DFT results

Q: What does HSE give for CaMgGa3 (space group I-4m2) (remark: without LO-TO splitting)?
A: The highest-frequency Γ mode without LO–TO splitting is 259 cm-1.